[r2SCAN meta-GGA] Σ21(541)[-111] STGB in fcc Al: radius of the largest interstitial hole, to the nearest nucleus = 2.17 Å
[r2SCAN+rVV10] Si2H6 adsorbed on bare α-quartz SiO2(0001), closed by siloxane bridges, coverage 0.70 per nm², intact: vacuum level shift on adsorption = 0.02 eV
[r2SCAN meta-GGA] amorphous indium zinc oxide with an atomic In:Zn ratio of 1:3, Zn atom (bonded to 4 O at 1.91 to 1.99 Å), melt-quench model no. 1, without defects (remark: such values missed their lab check; a learned potential made the glass): quadrupole coupling C_Q of ⁶⁷Zn = -11.2 MHz, field-gradient asymmetry η = 0.89
[HSE06 on r2SCAN geometries] a-InGaZnO (In:Ga:Zn = 1:1:4), Zn atom (neighbours O at 1.90, 1.93 and 2.01 Å; nearest metal Zn at 2.75 Å; 1.76 Å from the defect) at an O vacancy (charge +1; the missing O was bonded to 1 In and 2 Zn; nearest metals Zn at 1.8 Å, In at 1.9 Å, Zn at 1.9 Å, Zn at 2.9 Å and In at 3.0 Å) (remark: not checked against measurements; a learned potential made the glass; the isotropic part lacks core polarization; this form is never the stable one in HSE06): isotropic ⁶⁷Zn hyperfine coupling = 91.0 MHz, principal ⁶⁷Zn hyperfine value (smallest in size) = 82.0 MHz, principal ⁶⁷Zn hyperfine value (middle in size) = 83.0 MHz, principal ⁶⁷Zn hyperfine value (largest in size) = 108 MHz
[r2SCAN+rVV10] one Na atom on suspended single-layer 1T-ZrS2 with a closest-spaced pair of V_S, one per face, at the energy maximum along the penetration reaction coordinate: deformation energy of the sheet = 1.98 eV
[r2SCAN+rVV10] fluorinated bixbyite In2O3(111), F areal density 3.4 × 10¹⁴ cm⁻², reaction In* + 3 F* + Al(CH3)3(g) → In vacancy + InF2(CH3)(g) + AlF(CH3)2(g) at a top In atom (originally bonded to 3 O and 3 F), 1.78 nm² slab cell (remark: this method missed its lab check on which materials etch): overall reaction energy per atom removed = 4.90 eV
[ωB97M-V//ωB97X-D3(BJ)] the gas-phase dissociation XeF3⁺ → XeF2 + F⁺ (remark: not checked against measurements): dissociation energy at 0 K = 6.81 eV
[DD-RSH-CAM] zinc-blende GeSi [F-43m], Be on Si's site: distance from the Be atom to its nearest neighbour, Ge (charge -1) = 2.23 Å, displacement of the Be atom from the lattice site (charge -1) = 0.05 Å
[r2SCAN+rVV10] SiN:H (amorphous, H content 20 at.%, model Si44N62H26), reaction Si-H + HBr → Si-Br + H2 of one molecule with one Si-H bond, at one 1.48 Å bond picked for a low product, with the attacked Si bonded to 1 H and 3 N, and the leaving H to 1 Si, before the molecule comes (remark: the glass is a bond-switching model): Bader charge of the attacked Si = 2.96 e, Bader charge of the leaving H = -0.66 e
[transition-state theory on CCSD(T)//PBE0-D3(BJ)] gas-phase reaction Zr(MeCp)2Me(OMe) + NH3 → Zr(MeCp)Me(NH2)(OMe) + MeCpH (remark: not checked against measurements; the barrier from the reactants' complex may be much higher): log10 of the rate per molecule in s⁻¹ under 100 Pa of the co-reactant (200 °C) = -14.0, log10 of the rate per molecule in s⁻¹ under 100 Pa of the co-reactant (300 °C) = -11.2, log10 of the rate per molecule in s⁻¹ under 100 Pa of the co-reactant (400 °C) = -9.2
[ωB97M-V//r2SCAN+rVV10] amorphous Si3N4 film surface with NH2 and NH site densities of 4.3 and 4.3 nm⁻², respectively, reaction [C2F3O2]* + Ru(tmm)(CO)3 → [C2F3O2]Ru(tmm)(CO)2* + CO (Ru(tmm)(CO)3 = tricarbonyl(trimethylenemethane)ruthenium) at a full inhibitor layer of CF3COOH (bound by CF3COOH + NH2* → C2O2F3* + NH3; 3.4 per nm²), in-plane cell area 1.16 nm² (remark: not checked against measurements; an unconfirmed saddle; its edge-sharing tetrahedra may be unusually reactive; one patch of a glass that a learned potential made; the slab has a lower form): transition-state energy (relative to the separated reactants) = 1.02 eV, activation barrier (from the adsorbed state) = 1.61 eV
[r2SCAN+rVV10] GaN(0001), with NH2 on three in four of the top Ga atoms and NH3 on the rest, etch step *Ga + *NH2 + HF(g) → *Ga-F + NH3(g) (HF turning NH2 into NH3), 1.05 nm² cell (remark: the polar slab has an unscreened field): zero-point correction to the adsorption energy before reaction = 0.06 eV, zero-point correction to the reaction energy (from the separated reactants to the separated products) = 0.01 eV
[DD-r2SCAN] hafnium zirconium oxide (HfZrO4) [Pc, monoclinic], W_Hf center, spin-polarized, total moment 2 μB at charge state 0 and 3 μB at charge state -1: mass-weighted displacement ΔQ between the charge states (0/-1) = 4.34 amu^½ Å, largest displacement of an atom between the charge states (0/-1) = 0.32 Å
[CCSD(T)//ωB97X-D3(BJ)] electron-impact ion-pair formation from gas-phase GaCl2Br giving GaClBr⁺ and Cl⁻ (remark: not checked against measurements): thermochemical threshold energy at 0 K = 8.55 eV
[r2SCAN meta-GGA] titanium nitride (Ti2N) [P42/mnm, tetragonal], Al_Ti center: magnetic moment of Al = 0.0 μB, relaxation volume = -1.8 Å³, shortest Al-N distance = 2.02 Å
[RPBE + transition-state theory with r2SCAN vibrations] silicon vacancy on the Rh/Si-terminated (101) face of RhSi in the MnP structure, top atoms rearranged into the most stable geometry found in the bulk-terminated surface cell (remark: the same calculation in r2SCAN missed its lab check on pure metals' adatoms; a lower path may exist): log10 of the defect's own diffusion coefficient in cm²/s at 300 °C (across [010]) = -21.2, log10 of the surface mass-transport diffusivity δD in cm³/s at 100 °C (across [010], stoichiometric crystal) = -51.1, log10 of the surface mass-transport diffusivity δD in cm³/s at 300 °C (across [010], stoichiometric crystal) = -36.0, log10 of the surface mass-transport diffusivity δD in cm³/s at 400 °C (across [010], stoichiometric crystal) = -31.8
[optB86b-vdW on r2SCAN geometries] Ta2N [P-31m], dissolved Al, rich limits set by the pure elements or spontaneous vacancies, ignoring other compounds (remark: not checked against measurements): equilibrium activation energy of diffusion as an interstitial, from its most stable site (Ta-rich) = 6.21 eV, equilibrium activation energy of diffusion as an interstitial, from its most stable site (N-rich) = 7.76 eV
[HSE06 on r2SCAN+rVV10 geometries] freestanding (0001)-oriented film of wurtzite AlN (P63mc, 6 cation layers thick), 2×2 supercell, 3 Cl⁻ adsorbed on the positive surface and as many H⁺ on the negative surface per 33 Å² cell (remark: this method missed its lab check; sensitive to the arrangement of H; the k-mesh can miss a band edge): ionisation energy (from the bulk band edge, polarization's positive face) = 9.29 eV, ionisation energy (from the bulk band edge, polarization's negative face) = 4.74 eV
[RPBE ΔSCF on r2SCAN+rVV10 geometries] pristine NiAl (110) facet, C atom (in C4H10Ga; bonded to 3 H and C; one of 2 alike) of reacted GaEt3 (split into C4H10Ga (on Al and Ni) and C2H5 (on Al and Ni)), adsorption density 1.08 nm⁻² (remark: its lab check passed, but had no case like this; other products may be lower): core-level C 1s binding energy (from the Fermi level, calibrated to one measured line) = 284.59 eV
[transition-state theory on ωB97M-V] gas-phase reaction Se(NEt2)2 + NH3 → Se(NH2)(NEt2) + HNEt2 (remark: not checked against measurements; the barrier from the reactants' complex may be much higher): log10 of the rate per molecule in s⁻¹ under 100 Pa of the co-reactant (200 °C) = -13.7, log10 of the rate per molecule in s⁻¹ under 100 Pa of the co-reactant (300 °C) = -11.0, log10 of the rate per molecule in s⁻¹ under 100 Pa of the co-reactant (400 °C) = -9.0
[r2SCAN on HSE06 geometries] diamond cubic Si [Fd-3m], Sn on Si's site next to interstitial C, charge +1, spin 1/2, about Cs symmetry, nucleus: Si with 4 Si at 2.31 to 2.36 Å, 3.39 Å from the atom with the most spin, mean of 2 alike (remark: sensitive to the k-mesh; rough, as it's sensitive to the k-mesh; the isotropic part lacks core polarization): isotropic ²⁹Si hyperfine coupling a = -42.4 MHz, axial ²⁹Si hyperfine coupling b (A∥ = a + 2b) = -5.31 MHz
[r2SCAN-D4/SMD//B3LYP-D4] the aqueous cleavage of the Ge-O bond of Ge(OH)2F-OGe(OH)3 (a cluster model of GeO2) by HCl, 3 further explicit waters, etchant at 1 mol/L, its parts already together, associative path (remark: this method missed its lab check): Gibbs energy of the product complex relative to the separated reactants (25 °C) = 1.2 kJ/mol
[r2SCAN meta-GGA] β-PdH, r2SCAN lattice parameters and atomic positions (remark: the lattice has imaginary phonons at 295 K in one or more functionals): product ρλ of resistivity and mean free path (constant mean free path) = 8.95 ×10⁻¹⁶ Ω m²
[TASK on r2SCAN geometries] SnO2 (P42/mnm) heavily doped with Nb to 1.7×10²¹ cm⁻³ (6.25% substitution of Sn), periodic neutral impurities, r2SCAN lattice of the undoped host, spin-orbit coupling neglected (remark: the same calculation in HSE06 missed its lab check; dopant states pin the Fermi level, so the carrier count is an estimate): rise of the absorption edge (undoped host with as many electrons in rigid bands) = 0.340 eV, optical effective mass (undoped host with as many electrons in rigid bands) = 0.290 m_e, unscreened plasma energy (undoped host with as many electrons in rigid bands) = 0.701 eV